Computed values

compound & space group & system & method & remark & result \\
\hline
orthorhombic YFe$_{2}$Al & Pmma, no. 51 & - & r²SCAN & - & density ρ 5.45 g cm⁻³; energy above the convex hull of competing phases 3 meV atom⁻¹; cohesive energy of the solid 4.50 eV atom⁻¹; Fermi-level density of states 0.49 per eV per atom \\
tetragonal ScFe$_{2}$Si$_{2}$ & I4/mmm, no. 139 & - & PBEsol+DMFT at 600 K with a fixed double counting, paramagnetic & - & DMFT-calculated electronic gap of the paramagnet 0.0 eV; correlation-induced mass enhancement calculated with DMFT 2.66; linear specific-heat coefficient γ (DMFT, per f.u.) 61.1 mJ/(mol K²); maximum DMFT instantaneous local moment √⟨m_z²⟩ 2.07 μ_B; maximum persistent local magnetic moment along one axis in the paramagnetic state (DMFT) 1.31 μ_B \\
A15 Ta$_{3}$Sn & - & - & the RPA on the bulk modulus (on r2SCAN's orbitals) & - & bulk modulus K calculated within the RPA 197 GPa \\
orthorhombic Ca$_{2}$CdP$_{2}$ & Cmc2$_{1}$, no. 36 & - & r²SCAN & - & K$_{0}$ 53 GPa \\
orthorhombic SrZnSn$_{2}$ (131) & Cmcm, no. 63 & - & r²SCAN & - & surface energy per unit area 0.5 J/m² \\
tetragonal VH$_{2}$ (101) & I4/mmm, no. 139 & - & r²SCAN & - & surface energy per unit area 1.0 J/m² \\
ferroelectric LiTaO$_{3}$ & - & - & r²SCAN & - & total magnetic moment per atom 0.0 μB/atom \\
MoCoAs & Pnma & - & r²SCAN & - & calculated E$_{gap}$ 0.0 eV \\
trigonal Ti$_{6}$CN & P$\bar{3}$1c, no. 163 & - & r²SCAN & - & calculated E$_{gap}$ 0.0 eV \\
orthorhombic (NH$_{4}$)$_{4}$(CO$_{3}$)(HCO$_{3}$)$_{2}$·H$_{2}$O & Fmm2, no. 42 & - & r2SCAN+rVV10 & - & G-modulus 8 GPa; E 24 GPa \\
monoclinic LiNi$_{3}$AlO$_{5}$ & C2/m, no. 12 & - & HSE & - & calculated minimum direct band gap 4.85 eV; density ρ 5.57 g cm⁻³; energy above the convex hull of competing phases 21 meV atom⁻¹ \\
TiTaAlC & P63mc & - & r²SCAN & - & average volume per atom 14 Å³ per atom \\
Ti2In2N & R-3m & - & r²SCAN & - & total magnetic moment per atom 0.0 μB/atom \\
Bi2WO6 & C2/m & - & HSE & - & calculated minimum direct band gap 3.38 eV \\
monoclinic NiVO$_{4}$ & C2/m, no. 12 & - & r2SCAN+U & - & calculated E$_{gap}$ 0.0 eV \\
orthorhombic HfV$_{2}$O$_{6}$ & Pbcn, no. 60 & gap: HSE06, wavelength: 589, thickness: 500 & r2SCAN+U with independent particles and HSE06's gap, where absorption reaches 1 per μm & by direct transitions alone, 0.21 eV above the indirect gap & photon energy at which the absorption coefficient reaches 1 μm⁻¹ 2.32 eV \\